First-principles data

Calculations on orthorhombic Al5BaPdPt in Imm2, No. 44 with r2SCAN meta-GGA yield a modulus of rigidity of 50.5 GPa, a Young's modulus of elasticity of 124 GPa, a Poisson's coefficient ν of 0.22, a crystallographic density D_x of 5.98 g/cm^3, a bulk modulus of elasticity of 72.4 GPa and an elastic anisotropy (universal index) of 0.25.

Calculations on chalcopyrite CdSiAs2 in I-42d with r2SCAN meta-GGA yield a modulus of rigidity of 34.7 GPa, a Young's modulus of elasticity of 89.1 GPa, a Poisson's coefficient ν of 0.28, a crystallographic density D_x of 5.04 g/cm^3, a bulk modulus of elasticity of 68.3 GPa and an elastic anisotropy (universal index) of 0.72. In experiments on CdSiAs2 (I-42d), the density is 5.12 g/cm³ (chalcopyrite, X-ray density, X-ray diffraction).

Calculations on Mg12In3Bi in P4/mmm with r2SCAN meta-GGA yield a modulus of rigidity of 21.4 GPa, a Young's modulus of elasticity of 55.2 GPa, a Poisson's coefficient ν of 0.29, a crystallographic density D_x of 3.88 g/cm^3, a bulk modulus of elasticity of 44.4 GPa and an elastic anisotropy (universal index) of 0.04.

Calculations on tetragonal Co5Fe2Ir in I4/mmm, No. 139 with r2SCAN meta-GGA yield a modulus of rigidity of 102 GPa, a Young's modulus of elasticity of 265 GPa, a Poisson's coefficient ν of 0.30, a crystallographic density D_x of 10.6 g/cm^3, a bulk modulus of elasticity of 217 GPa and an elastic anisotropy (universal index) of 1.9.

With r2SCAN meta-GGA, we obtain for tetragonal ordered CaNi2Ge0.5Si1.5 in P-4m2, No. 115 a modulus of rigidity of 55.8 GPa, a Young's modulus of elasticity of 144 GPa, a Poisson's coefficient ν of 0.29, a crystallographic density D_x of 5.15 g/cm^3, a bulk modulus of elasticity of 117 GPa and an elastic anisotropy (universal index) of 0.44.

With r2SCAN meta-GGA, we obtain for tetragonal Al2AuCaPt in P4/nmm, No. 129 a modulus of rigidity of 21.6 GPa, a Young's modulus of elasticity of 60.6 GPa, a Poisson's coefficient ν of 0.40, a crystallographic density D_x of 8.29 g/cm^3, a bulk modulus of elasticity of 99.7 GPa and an elastic anisotropy (universal index) of 0.76.

Calculations on monoclinic Pt2Rh6Ta in C2/m, No. 12 with r2SCAN meta-GGA yield a modulus of rigidity of 138 GPa, a Young's modulus of elasticity of 355 GPa, a Poisson's coefficient ν of 0.29, a crystallographic density D_x of 15.2 g/cm^3, a bulk modulus of elasticity of 278 GPa and an elastic anisotropy (universal index) of 0.41.

Calculations on orthorhombic CaCoIn4 in Pmma, No. 51 with r2SCAN meta-GGA yield a modulus of rigidity of 37.8 GPa, a Young's modulus of elasticity of 92.9 GPa, a Poisson's coefficient ν of 0.23, a crystallographic density D_x of 6.95 g/cm^3, a bulk modulus of elasticity of 56.9 GPa and an elastic anisotropy (universal index) of 0.21.